Q: What does harmonic transition-state theory on r2SCAN+rVV10//rev-vdW-DF2 give for the decomposition of adsorbed Al(CH3CH(CH2)CH3)Cl to adsorbed AlCl and CH3CH(CH2)CH3 on the Al/Sc termination of Al3Sc(111) (remark: the same calculation in rev-vdW-DF2 missed its lab check on barriers)?
A: The log10 of the forward rate constant in s⁻¹ (200 °C) is 0.2, the log10 of the forward rate constant in s⁻¹ (300 °C) is 2.5, the log10 of the forward rate constant in s⁻¹ (400 °C) is 4.0 and the log10 of the backward rate constant in s⁻¹ (300 °C, per site at unit coverages) is 5.0.

Task: estimate the harmonic transition-state theory on RPBE//rev-vdW-DF2 result for the reaction Ru(C2H5)Cp(CO)2* → Ru(CH3CH)Cp(CO)2* + H* on Ru(0001) precovered with 10.1 O per nm² (1.59 nm² of surface per periodic cell) (remark: the barrier may be too high, as the path starts above the reactants' lowest state; may be too fast, as any rise to the separated fragments isn't counted; the reactant is unbound in this method, so this means little).
Answer: log10 of the forward rate constant in s⁻¹ (200 °C) -0.6, log10 of the forward rate constant in s⁻¹ (300 °C) 1.6 and log10 of the forward rate constant in s⁻¹ (400 °C) 3.2

Task: estimate the harmonic transition-state theory on rev-vdW-DF2 result for CH3CH* dissociation into CH3* and CH* on W(110) (remark: this method missed its lab check on barriers).
Answer: log10 of the forward rate constant in s⁻¹ (200 °C) 4.4, log10 of the forward rate constant in s⁻¹ (300 °C) 6.0, log10 of the forward rate constant in s⁻¹ (400 °C) 7.2 and log10 of the backward rate constant in s⁻¹ (300 °C, per site at unit coverages) -3.7

Task: estimate the harmonic transition-state theory on optB88-vdW//rev-vdW-DF2 result for the decomposition of chemisorbed or physisorbed CH3NH to surface-bound CH3N and H on Ni/Si-terminated NiSi(111) (remark: the same calculation in rev-vdW-DF2 missed its lab check on barriers).
Answer: log10 of the forward rate constant in s⁻¹ (200 °C) 5.3, log10 of the forward rate constant in s⁻¹ (300 °C) 6.4, log10 of the forward rate constant in s⁻¹ (400 °C) 7.3 and log10 of the backward rate constant in s⁻¹ (300 °C, per site at unit coverages) 3.7

Q: What does harmonic transition-state theory on optB88-vdW//rev-vdW-DF2 give for the reaction Al(C2H5)2F* → Al(C2H5)2* + F* on Al-terminated γ-TiAl(110) (remark: the same calculation in rev-vdW-DF2 missed its lab check on barriers; a reactant or product has no intact minimum)?
A: The log10 of the forward rate constant in s⁻¹ (200 °C) is 7.6, the log10 of the forward rate constant in s⁻¹ (300 °C) is 8.6, the log10 of the forward rate constant in s⁻¹ (400 °C) is 9.3 and the log10 of the reaction probability per collision from the gas (300 °C) is 0.0.

Task: estimate the harmonic transition-state theory on rev-vdW-DF2 result for SiH2Cl2* → SiH2Cl* + Cl* on Rh(211) (remark: this method missed its lab check on barriers; it probably has a faster way to split; the saddle is mainly another motion than the bond's breaking; further bonds break past the saddle).
Answer: log10 of the forward rate constant in s⁻¹ (200 °C) 12.2, log10 of the forward rate constant in s⁻¹ (300 °C) 12.3, log10 of the forward rate constant in s⁻¹ (400 °C) 12.3 and log10 of the reaction probability per collision from the gas (300 °C) 0.0

Task: estimate the harmonic transition-state theory on r2SCAN+rVV10//rev-vdW-DF2 result for the reaction CCCHCHCHO* + O* → CCCHCCHO* + OH* on the Cu(111) surface (remark: the same calculation in rev-vdW-DF2 missed its lab check on barriers).
Answer: log10 of the forward rate constant in s⁻¹ (200 °C, per site at unit coverages) 6.0, log10 of the forward rate constant in s⁻¹ (300 °C, per site at unit coverages) 7.2, log10 of the forward rate constant in s⁻¹ (400 °C, per site at unit coverages) 8.0 and log10 of the backward rate constant in s⁻¹ (300 °C, per site at unit coverages) 4.1

Q: What does harmonic transition-state theory on rev-vdW-DF2 give for the reaction CF* → C* + F* on Mo(110) (remark: this method missed its lab check on barriers)?
A: The log10 of the forward rate constant in s⁻¹ (200 °C) is 6.4, the log10 of the forward rate constant in s⁻¹ (300 °C) is 7.5, the log10 of the forward rate constant in s⁻¹ (400 °C) is 8.3 and the log10 of the backward rate constant in s⁻¹ (300 °C, per site at unit coverages) is -5.5.

Q: What does harmonic transition-state theory on RPBE//rev-vdW-DF2 give for *SiH2OCH3 → *CH3O + *SiH2 on the Si-terminated (10-12) facet of NbSi2 (remark: the surface itself rearranges)?
A: The log10 of the forward rate constant in s⁻¹ (200 °C) is 11.5, the log10 of the forward rate constant in s⁻¹ (300 °C) is 11.8 and the log10 of the forward rate constant in s⁻¹ (400 °C) is 12.0.

Task: estimate the harmonic transition-state theory on optB88-vdW//rev-vdW-DF2 result for the reaction Mo((CH3)3CN)(N(CH3)2)2* → Mo(N(CH3)2)2* + (CH3)3CN* on Si-terminated tetragonal MoSi2(112) (remark: the same calculation in rev-vdW-DF2 missed its lab check on barriers; the barrier may be far too high, as the path may not begin at the reactant's lowest pose).
Answer: log10 of the forward rate constant in s⁻¹ (200 °C) 3.3, log10 of the forward rate constant in s⁻¹ (300 °C) 5.0, log10 of the forward rate constant in s⁻¹ (400 °C) 6.2 and log10 of the backward rate constant in s⁻¹ (300 °C, per site at unit coverages) -2.0

Task: estimate the harmonic transition-state theory on optB88-vdW//rev-vdW-DF2 result for the dissociation of adsorbed SiBr2CH3 into adsorbed CH3 and SiBr2 on the Si-terminated C54 TiSi2(111) surface (remark: the same calculation in rev-vdW-DF2 missed its lab check on barriers).
Answer: log10 of the forward rate constant in s⁻¹ (200 °C) 2.6, log10 of the forward rate constant in s⁻¹ (300 °C) 4.4, log10 of the forward rate constant in s⁻¹ (400 °C) 5.6 and log10 of the backward rate constant in s⁻¹ (300 °C, per site at unit coverages) 7.7

Q: What does harmonic transition-state theory on RPBE//rev-vdW-DF2 give for the reaction Co(iPr-amd)2* + H* → Co(iPr-amd)* + HiPr-amd* on Al/Co-terminated CoAl(110) (HiPr-amd: N,N'-diisopropylacetamidine, iPr-amd: N,N'-diisopropylacetamidinate) (remark: the program warned about an electronic state)?
A: The log10 of the forward rate constant in s⁻¹ (200 °C, per site at unit coverages) is -16.0, the log10 of the forward rate constant in s⁻¹ (300 °C, per site at unit coverages) is -11.3, the log10 of the forward rate constant in s⁻¹ (400 °C, per site at unit coverages) is -8.0 and the log10 of the backward rate constant in s⁻¹ (300 °C, per site at unit coverages) is -13.2.

Task: estimate the harmonic transition-state theory on r2SCAN+rVV10//rev-vdW-DF2 result for the reaction CH2C(O)CHC(CH)O* + O* → CH2C(O)CHC(C)O* + OH* on the Co(0001) surface (remark: the same calculation in rev-vdW-DF2 missed its lab check on barriers; its magnetic state may differ from rev-vdW-DF2's).
Answer: log10 of the forward rate constant in s⁻¹ (200 °C, per site at unit coverages) -1.1, log10 of the forward rate constant in s⁻¹ (300 °C, per site at unit coverages) 1.4, log10 of the forward rate constant in s⁻¹ (400 °C, per site at unit coverages) 3.2 and log10 of the backward rate constant in s⁻¹ (300 °C, per site at unit coverages) 4.5

Q: What does harmonic transition-state theory on optB88-vdW//rev-vdW-DF2 give for the decomposition of chemisorbed or physisorbed Ti(NH2)I4 to surface-bound Ti(NH)I4 and H on N/Ti-terminated TiN(100) (remark: the same calculation in rev-vdW-DF2 missed its lab check on barriers)?
A: The log10 of the forward rate constant in s⁻¹ (200 °C) is 0.9, the log10 of the forward rate constant in s⁻¹ (300 °C) is 3.0, the log10 of the forward rate constant in s⁻¹ (400 °C) is 4.5 and the log10 of the backward rate constant in s⁻¹ (300 °C, per site at unit coverages) is 6.8.

Task: estimate the harmonic transition-state theory on r2SCAN+rVV10//rev-vdW-DF2 result for the reaction Ir(MeCp)* + H* → Ir* + MeCpH* on Ir(111) (MeCpH: 1-methylcyclopentadiene) (remark: the same calculation in rev-vdW-DF2 missed its lab check on barriers; the saddle is only one stage's, and another may be higher; a much lower path may exist; DFT didn't follow the whole path).
Answer: log10 of the forward rate constant in s⁻¹ (200 °C, per site at unit coverages) -10.0, log10 of the forward rate constant in s⁻¹ (300 °C, per site at unit coverages) -6.3, log10 of the forward rate constant in s⁻¹ (400 °C, per site at unit coverages) -3.7 and log10 of the backward rate constant in s⁻¹ (300 °C, per site at unit coverages) 6.3

Q: What does harmonic transition-state theory on rev-vdW-DF2 give for the reaction Al(acac)(CH3)* → Al(CH3)* + acac* on Ni(111) (acac: acetylacetonate) (remark: this method missed its lab check on barriers)?
A: The log10 of the forward rate constant in s⁻¹ (200 °C) is 1.7, the log10 of the forward rate constant in s⁻¹ (300 °C) is 3.7, the log10 of the forward rate constant in s⁻¹ (400 °C) is 5.1 and the log10 of the backward rate constant in s⁻¹ (300 °C, per site at unit coverages) is 11.0.

Q: What does harmonic transition-state theory on rev-vdW-DF2 give for the surface step Al(C2H5)3* + RuF5* → Al(C2H5)3F* + RuF4* on the aluminum-terminated (100) face of RuAl (remark: this method missed its lab check on barriers; a lower minimum lies just before the saddle; only an estimate, as no saddle converged; further bonds break past the saddle)?
A: The log10 of the forward rate constant in s⁻¹ (200 °C, per site at unit coverages) is 10.9, the log10 of the forward rate constant in s⁻¹ (300 °C, per site at unit coverages) is 11.4 and the log10 of the forward rate constant in s⁻¹ (400 °C, per site at unit coverages) is 11.7.

Task: estimate the harmonic transition-state theory on r2SCAN+rVV10//rev-vdW-DF2 result for AlH2(N(CH3)2)(ads) → AlH(N(CH3)2)(ads) + H(ads) on NiAl(110) (Al/Ni-terminated) (remark: the same calculation in rev-vdW-DF2 missed its lab check on barriers).
Answer: log10 of the forward rate constant in s⁻¹ (200 °C) 12.4, log10 of the forward rate constant in s⁻¹ (300 °C) 12.6, log10 of the forward rate constant in s⁻¹ (400 °C) 12.8, log10 of the backward rate constant in s⁻¹ (300 °C, per site at unit coverages) 11.5 and log10 of the reaction probability per collision from the gas (300 °C) 0.0

Task: estimate the harmonic transition-state theory on RPBE//rev-vdW-DF2 result for *CHCHCHCC → *CHCHCH + *C2 on the Si-terminated (111) facet of CoSi2.
Answer: log10 of the forward rate constant in s⁻¹ (200 °C) 0.3, log10 of the forward rate constant in s⁻¹ (300 °C) 2.5, log10 of the forward rate constant in s⁻¹ (400 °C) 4.1 and log10 of the backward rate constant in s⁻¹ (300 °C, per site at unit coverages) 6.8

Q: What does harmonic transition-state theory on r2SCAN+rVV10//rev-vdW-DF2 give for loss of one H atom from adsorbed CH3CH2CH2CH3 to the surface, forming CH3CH2CH2CH2* and H*, on Al-terminated CuAl2(001) (θ phase) (remark: the same calculation in rev-vdW-DF2 missed its lab check on barriers)?
A: The log10 of the forward rate constant in s⁻¹ (200 °C) is -1.4, the log10 of the forward rate constant in s⁻¹ (300 °C) is 0.9, the log10 of the forward rate constant in s⁻¹ (400 °C) is 2.6, the log10 of the backward rate constant in s⁻¹ (300 °C, per site at unit coverages) is 4.1 and the log10 of the reaction probability per collision from the gas (300 °C) is -11.7.

Q: What does harmonic transition-state theory on RPBE//rev-vdW-DF2 give for the reaction SiH2Cl2* → SiH2Cl* + Cl* on Si-terminated Mo3Si(110)?
A: The log10 of the forward rate constant in s⁻¹ (200 °C) is 9.0, the log10 of the forward rate constant in s⁻¹ (300 °C) is 9.6, the log10 of the forward rate constant in s⁻¹ (400 °C) is 10.0, the log10 of the backward rate constant in s⁻¹ (300 °C, per site at unit coverages) is 10.7 and the log10 of the reaction probability per collision from the gas (300 °C) is -1.1.

Task: estimate the harmonic transition-state theory on rev-vdW-DF2 result for the reaction CH3C(CH2)CH2* → tmm* + H* on Si-terminated tetragonal WSi2(112) (tmm: trimethylenemethane) (remark: this method missed its lab check on barriers).
Answer: log10 of the forward rate constant in s⁻¹ (200 °C) 3.3, log10 of the forward rate constant in s⁻¹ (300 °C) 5.0, log10 of the forward rate constant in s⁻¹ (400 °C) 6.2 and log10 of the backward rate constant in s⁻¹ (300 °C, per site at unit coverages) 2.1

Q: What does harmonic transition-state theory on r2SCAN+rVV10//rev-vdW-DF2 give for TiCl* dissociation to Ti* and Cl* on the Al-terminated Al3Ti(110) surface (remark: the same calculation in rev-vdW-DF2 missed its lab check on barriers)?
A: The log10 of the forward rate constant in s⁻¹ (200 °C) is 0.5, the log10 of the forward rate constant in s⁻¹ (300 °C) is 2.6, the log10 of the forward rate constant in s⁻¹ (400 °C) is 4.0 and the log10 of the backward rate constant in s⁻¹ (300 °C, per site at unit coverages) is 11.7.

Q: What does harmonic transition-state theory on RPBE//rev-vdW-DF2 give for the decomposition of chemisorbed or physisorbed CH3CHCHC to surface-bound CH3CCHC and H on Al/Ir-terminated IrAl(110)?
A: The log10 of the forward rate constant in s⁻¹ (200 °C) is 4.3, the log10 of the forward rate constant in s⁻¹ (300 °C) is 5.9, the log10 of the forward rate constant in s⁻¹ (400 °C) is 7.0 and the log10 of the backward rate constant in s⁻¹ (300 °C, per site at unit coverages) is 2.5.